DFT results

PBEsol ΔSCF on HSE06+D3(BJ) geometries run on amorphous HfO2 on monolayer MoS2, Hf atom (bonded to 6 O at 1.92 to 2.39 Å; 2.5 Å from the defect's centre; 6.1 Å into the amorphous HfO2 from the interface) at an O vacancy (charge +2; 4.2 Å into the amorphous HfO2 from the interface) in a stack (remark: atoms' shifts narrowly missed their lab check; one small model of the interface; the frozen core made Hf's shifts 21% too large in test molecules) finished: Hf 4f chemical shift from the average binding energy in the bulk-like region of the amorphous HfO2 in the absence of the defect = 0.40 eV, initial-state term of the Hf 4f XPS chemical shift, measured from the mean peak position within the amorphous HfO2 layer of the model without the defect = 0.39 eV, total minus initial-state Hf 4f BE shift, both measured from the mean line inside the amorphous HfO2 with the defect absent = 0.01 eV
r2SCAN meta-GGA run on amorphous In-Ga-Zn-O (In:Ga:Zn = 3:1:1), In atom (bonded to 6 O at 2.07 to 2.40 Å), pristine structure from quench run 8 (remark: such values missed their lab check, which had only other elements; a learned potential made the glass) finished: nuclear quadrupole interaction constant C_Q(¹¹⁵In) = 131 MHz, asymmetry parameter η of the electric field gradient tensor = 0.82